Calculated properties

* tetragonal Cu1 Ni1 P1 (#129): revTPSS density of states within about 0.2 eV of the Fermi level 0.628 states/eV per atom
* Fr2LuAgBr6 (Fm-3m), -1.5% uniaxial strain along [110]: r²SCAN+D3(BJ)-ATM (remark: without LO-TO splitting) highest zone-center phonon 190 cm⁻¹
* Al2NP (R3m), at 10 GPa: HSE volume 13.9 Å³ per atom
* cubic Ca1 F6 Mg1 Rb2 (#225): r²SCAN+D3(BJ) volume 15.1 Å³ per atom
* monoclinic Al2 B2 N1 P3 (#5): GGA-PBEsol volume 13.2 Å³ per atom
* monoclinic Si2 W1 Zr1 (#11), constrained to the WTiSi2 lattice: r²SCAN electron-phonon coupling constant λ 0.397, electrons' mean free path at 300 K 6.620 nm
* BaInSiH (P3m1): r²SCAN (remark: doubtful: two programs disagree under PBEsol) hole mass (harmonic mean over directions) 0.129 m_e
* orthorhombic Ag2 Hg1 O4 Si1 (#31): TASK (remark: doubtful) hole mass (harmonic mean over directions) 2.979 m_e